{"compound": "monoclinic hafnium oxide", "space_group": "P21/c, no. 14", "system": "Nb–Sc defect pair (Nb(Hf)–Sc(Hf)), charge +1, spin 1/2, about C1 symmetry, nucleus: O with 2 Hf at 2.04 Å and 1 Sc at 2.13 Å, 2.71 Å from the atom with the most spin", "method": "r2SCAN on HSE06 geometries", "remark": "in a test radical the isotropic part was over 25% off the all-electron value", "isotropic ¹⁷O hyperfine coupling a [MHz]": -12.0, "axial ¹⁷O hyperfine coupling b (A∥ = a + 2b) [MHz]": -12.7}